Simulation summary

According to PBEsol ΔSCF on r²SCAN+rVV10 geometries, a C atom (in a molecule with no bond to the surface; bonded to 2 O and C) of intact adsorbed CF3COOH on α-cristobalite SiO2(101) with 2.4 OSiMe3 and 2.4 OH per nm² (coverage 0.61 per nm²) (remark: not checked against measurements; one of several forms of this termination; at best metastable, as a reacted form is lower; less sure, as electrons probably drifted into a level that the hole pulls down) has a C 1s CLS vs. the C site with 2 O and one C as bonded neighbors in gas-phase CF3COOH of -1.50 eV.
At the HSE06 ΔSCF on r²SCAN+rVV10 geometries level, a C atom (bonded to 3 H and C) of intact adsorbed EtSH on hydroxylated wurtzite ZnO(0001) surface with 5.6 OH per nm² in bridge sites (surface coverage 0.92 nm⁻²) (remark: not checked against measurements; the slab has an unscreened polarization field; at best metastable, as a reacted form is lower; a bond of the surface opens) shows a C 1s BE shift referenced to C with 3 H and one C as bonded neighbours in ethanethiol vapour of -1.92 eV.
At the HSE06 ΔSCF on r²SCAN+rVV10 geometries level, a C atom (bonded to 3 H and N; one of 4 alike) of intact adsorbed SiH2(NMe2)2 on clean α-Al2O3(0001) (surface coverage 0.73 nm⁻²) (remark: not checked against measurements; partly dissociated, with a bond stretched by over 18%; a bond of the surface opens) shows a core-level C 1s binding-energy shift (relative to C bonded to 3 H and N in gaseous SiH2(NMe2)2) of -0.51 eV.
At the r²SCAN ΔSCF on r²SCAN+rVV10 geometries level, a C atom (bonded to 3 H and N; one of 10 alike) of intact adsorbed Ta(NMe2)5 on amorphous HfO2 with 6.7 OH per nm² (coverage 0.84 per nm²) (remark: not checked against measurements; one small patch, and a learned potential made the glass; a bond of the surface opens) shows a core-level C 1s binding-energy shift relative to C bonded to 3 H and N in gaseous Ta(NMe2)5 of -0.67 eV, an initial-state part of the C 1s shift (relative to C bonded to 3 H and N in gaseous Ta(NMe2)5) of 0.33 eV and a final-state (screening) part of the C 1s shift (relative to C bonded to 3 H and N in gaseous Ta(NMe2)5) of -1.00 eV.
At the r²SCAN ΔSCF on r²SCAN+rVV10 geometries level, a C atom (in a molecule with no bond to the surface; bonded to 2 H and 2 C; 1.5 Å above the adsorbate-free surface's top heavy atom) of intact adsorbed Ru(EtCp)2 on amorphous Si3N4 with 4.3 NH2 and 4.3 NH per nm² (coverage 0.86 per nm²) (remark: not checked against measurements; one small patch, and a learned potential made the glass; the surface is metastable, as it has a lower form) shows a core-level C 1s binding-energy shift (relative to C bonded to 2 H and 2 C in gaseous Ru(EtCp)2) of -1.44 eV, an initial-state part of the C 1s shift (relative to C bonded to 2 H and 2 C in gaseous Ru(EtCp)2) of -0.49 eV and a final-state (screening) part of the C 1s shift (relative to C bonded to 2 H and 2 C in gaseous Ru(EtCp)2) of -0.95 eV.
At the r²SCAN ΔSCF on r²SCAN+rVV10 geometries level, a C atom (in C4F6; bonded to 2 C and F) of reacted hexafluorobutadiene (inserted into a surface Ge-Si bond) on dimerized (100) face of Si0.5Ge0.5, each dimer carrying OH on its silicon atom and H on its germanium atom, with the OH groups zigzagging from side to side along the row (surface coverage 0.82 nm⁻²) (remark: not checked against measurements; one random arrangement of the alloy; other products may be lower; less sure, as electrons probably drifted into a level that the hole pulls down) shows a carbon 1s core-level binding-energy shift relative to carbon bonded to 2 carbon and F in gaseous C4F6 of -2.07 eV and a final-state (screening) part of the C 1s shift (relative to C bonded to 2 C and F in gaseous C4F6) of -1.74 eV.
According to r²SCAN ΔSCF on r²SCAN+rVV10 geometries, a C atom (in CH3; bonded to 3 H, and to O of the surface; one of 2 alike) of reacted AlMe3 (split into CH3Al (on O), CH3 (on O) and CH3CuO (with CuO from the slab, with no bond to the surface)) on clean Cu2O(111) (surface coverage 0.81 nm⁻²) (remark: not checked against measurements; another termination may be more stable; the surface is metastable, as it has a lower form; includes a rearrangement of the slab; other products may be lower; less sure, as electrons probably drifted into a level that the hole pulls down) has a C 1s XPS chemical shift vs. gas-phase Al(CH3)3 (its C bonded to 3 H and Al) of 1.76 eV and a final-state effect on the carbon 1s binding-energy shift relative to carbon bonded to 3 H and Al in gas-phase TMA of -1.19 eV.
According to RPBE ΔSCF on r²SCAN+rVV10 geometries, a C atom (in C2H6In; bonded to 3 H and In; one of 2 alike) of the adsorbed product of the step InMe3 → InMe2* + Me* on clean TiN(100) (surface coverage 0.86 nm⁻²) (remark: not checked against measurements; the product may have lower forms) has a chemical shift ΔEb of the C 1s core level, vacuum-referenced by adding the adsorbate-free surface's work function, relative to C bound to 3 H and In in an isolated In(CH3)3 molecule of -2.96 eV.
According to HSE06 ΔSCF on r²SCAN geometries, Ni in an interstitial position in 4H-SiC [P63mc] (4H polytype, charge 0, atom: C with 4 Si at 1.82 to 1.97 Å and 1 Ni at 1.98 Å, 2.0 Å from the defect) (remark: such values missed their lab check) has a C 1s core-level shift relative to the same site in the perfect crystal of 0.23 eV and a C 1s BE shift referenced to the mean over C sites in the pristine host of 0.25 eV.
According to HSE06 ΔSCF on r²SCAN+rVV10 geometries, a C atom (bonded to 3 H and Al; one of 2 alike) of intact adsorbed AlMe3 on clean (100) surface of germanium with p(2×2) ordering of buckled dimers (surface coverage 0.78 nm⁻²) (remark: not checked against measurements; at best metastable, as a reacted form is lower) has a C 1s XPS chemical shift vs. gas-phase Al(CH3)3 (its C bonded to 3 H and Al) of -1.18 eV.
At the HSE06 ΔSCF on r²SCAN+rVV10 geometries level, a C atom (in a molecule with no bond to the surface; bonded to 3 H and N; one of 2 alike) of intact adsorbed HNMe2 on Si(100)-(2×1) with every dimer capped by one OH and one H, the OH groups aligned on one side of the row (surface coverage 0.85 nm⁻²) (remark: not checked against measurements; the surface is metastable, as it has a lower form) shows a ΔEB(C 1s) vs. C bonded to 3 H and N in gas-phase HNMe2 of -0.96 eV.
At the HSE06 ΔSCF on r²SCAN geometries level, a defect pair of a substitutional N atom and a substitutional Sn atom in cubic diamond (C) (charge +1, atom: C with 1 N at 1.51 Å and 3 C at 1.51 to 1.57 Å, 1.5 Å from the defect) (remark: such values missed their lab check; one k-point can split like atoms by about 0.3 eV) shows a ΔBE(C 1s) vs. defect-free bulk of 2.30 eV.
According to PBEsol ΔSCF on r²SCAN+rVV10 geometries, a C atom (bonded to H, 2 C and Pt) of intact adsorbed Pt(MeCp)Me3 on clean cubic TaN(100) in a distorted geometry (surface coverage 0.65 nm⁻²) (remark: not checked against measurements; the thin slab distorts; the surface is metastable, as it has a lower form; partly dissociated, with a bond stretched by over 18%; the slab is probably too thin, so it may be 0.4 eV off) has a core-level C 1s binding-energy shift (relative to C bonded to H, 2 C and Pt in gaseous Pt(MeCp)Me3, 1.42, 1.43 and 2.33 Å from its heavy neighbours, after adding the adsorbate-free surface's work function) of -1.75 eV.
According to r²SCAN ΔSCF on r²SCAN+rVV10 geometries, a C atom (bonded to H, 2 C and Ir, and to Ir of the surface) of intact adsorbed (1,5-cyclooctadiene)(ethylcyclopentadienyl)iridium on Ir(111) surface with a 1/4 ML (2×2) oxygen overlayer in fcc hollow sites (surface coverage 0.98 nm⁻²) (remark: not checked against measurements) has a core-level C 1s binding-energy shift (relative to C bonded to H, 2 C and Ir in gaseous Ir(EtCp)(cod), 1.43, 1.43 and 2.24 Å from its heavy neighbours, after adding the adsorbate-free surface's work function) of 0.57 eV, an initial-state part of the C 1s shift (relative to C bonded to H, 2 C and Ir in gaseous Ir(EtCp)(cod), 1.43, 1.43 and 2.24 Å from its heavy neighbours, after adding the adsorbate-free surface's work function) of 2.50 eV and a final-state (screening) part of the C 1s shift (relative to C bonded to H, 2 C and Ir in gaseous Ir(EtCp)(cod), 1.43, 1.43 and 2.24 Å from its heavy neighbours, after adding the adsorbate-free surface's work function) of -1.93 eV.
At the RPBE ΔSCF on r²SCAN+rVV10 geometries level, a C atom (in C6H6N; bonded to H and 2 C, and to Ru of the surface; C-C 1.43 to 1.44 Å, C-surface Ru 2.17 Å; one of 3 alike) of the adsorbed product of the step aniline → NHPh* + H* (aniline dissociates at a bond to H) on bare Ru(0001) (coverage 0.99 per nm²) (remark: not checked against measurements; the product may have lower forms) shows a core-level C 1s binding-energy shift (relative to C bonded to H and 2 C in gaseous aniline, C-C 1.39 to 1.40 Å, after adding the adsorbate-free surface's work function) of -0.70 eV.
According to PBEsol ΔSCF on r²SCAN+rVV10 geometries, a C atom (bonded to H and 2 C; C-C 1.38 to 1.41 Å) of intact adsorbed Pt(MeCp)Me3 on clean GaN(10-10) (surface coverage 1.01 nm⁻²) (remark: not checked against measurements; partly dissociated, with a bond stretched by over 18%; at best metastable, as a reacted form is lower) has a core-level C 1s binding-energy shift (relative to C bonded to H, 2 C and Pt in gaseous Pt(MeCp)Me3, 1.42, 1.43 and 2.33 Å from its heavy neighbours) of -1.04 eV.